Calculated properties

gas-phase dissociation Co(acac)(C4H6) → Co(acac) + 1,3-C4H6, acac: acetylacetonato, ligand: butadiene by ωB97M-V//ωB97X-D3(BJ) (remark: not checked against measurements; spin-contaminated) -> bond cleavage energy at 0 K 1.92 eV
gas-phase dissociation Pt(CO)2(NCMe) → Pt(CO)(NCMe) + CO, NCMe: acetonitrile by r²SCAN-D4//ωB97X-D3(BJ) (remark: not checked against measurements) -> bond cleavage energy at 0 K 1.01 eV
the gas-phase dissociation LaH(OiPr)2 → La(OiPr)2 + H by ωB97M-V//ωB97X-D3(BJ) (remark: not checked against measurements) -> bond cleavage energy at 0 K 2.88 eV
gas-phase dissociation LaCl2(OiPr) → LaCl(OiPr) + Cl by CCSD(T)//ωB97X-D3(BJ) (remark: not checked against measurements) -> bond cleavage energy at 0 K 5.24 eV
gas-phase dissociation SbCl2(NHtBu) → SbCl(NHtBu) + Cl by CCSD(T)//ωB97X-D3(BJ) (remark: not checked against measurements) -> bond cleavage energy at 0 K 3.49 eV
gas-phase dissociation Co(vtms)(CO)2(NO) → Co(vtms)(CO)(NO) + CO, vtms: vinyltrimethylsilane by PBE0-D3(BJ)//ωB97X-D3(BJ) (remark: not checked against measurements) -> bond cleavage energy at 0 K 1.01 eV
gas-phase dissociation TeH(NEt2) → TeH + NEt2 by CCSD(T)//ωB97X-D3(BJ) (remark: not checked against measurements) -> bond cleavage energy at 0 K 1.68 eV
gas-phase dissociation LaCl2(OSiMe3) → LaCl(OSiMe3) + Cl by r²SCAN-D4//ωB97X-D3(BJ) (remark: not checked against measurements) -> bond cleavage energy at 0 K 5.23 eV
the gas-phase dissociation Sc(tBu)Cl2 → Sc(tBu)Cl + Cl by r²SCAN-D4//ωB97X-D3(BJ) (remark: not checked against measurements) -> bond cleavage energy at 0 K 5.40 eV
gas-phase removal of the pyridine ligand from TiCl4(py) to give bare TiCl4, py: pyridine by PBE0-D3(BJ)//ωB97X-D3(BJ) (remark: not checked against measurements) -> bond cleavage energy at 0 K 0.67 eV
the gas-phase dissociation SbH2(NEt2) → SbH2 + NEt2 by CCSD(T)//ωB97X-D3(BJ) (remark: not checked against measurements) -> bond cleavage energy at 0 K 2.03 eV
gas-phase dissociation CrO2(NMe2)2 → CrO(NMe2)2 + O by PBE0-D3(BJ)//ωB97X-D3(BJ) (remark: not checked against measurements; the double hybrid and the other functionals disagree) -> bond cleavage energy at 0 K 4.69 eV